orthorhombic YAlO<sub>3</sub> in Imma, no. 74, (121) slab
functional: r2SCAN
IP: 6.76 eV